First-principles data

DD-RSH-CAM gives Nb on Hf's site in Hf3GeO8 (P-43m) a trap level Et − Ev (1+/0) of 3.59 eV, a trap depth Ec − Et (1+/0) of 3.61 eV, a trap level Et − Ev (0/1−) of 5.39 eV and a trap depth Ec − Et (0/1−) of 1.81 eV.